Computed values

compound & space group & system & functional & remark & substitutional energy [eV] \\
\hline
tetragonal Ba5Hf4S13 & I4/mmm, tetragonal & Ca incorporated on the Ba sublattice (site 2 of 3), substitution level 1/10 & r2SCAN meta-GGA & - & 1.61 \\
braggite PdPt3S4 & - & Cl incorporated on the S sublattice, substitution level 1/16 & r²SCAN+SOC & doubtful: it includes the strain energy of another functional's geometry & 1.41 \\
BSi2P & I-42d & Zn substituting for B, 1 in 10 & vdW-DF3-opt1 & doubtful: it includes the strain energy of another functional's geometry & 2.36 \\
tetragonal LaPd6Bi & P4/mmm, tetragonal & Si incorporated on the Bi sublattice, substitution level 1/4 & r²SCAN+SOC & doubtful: it includes the strain energy of another functional's geometry & -0.40 \\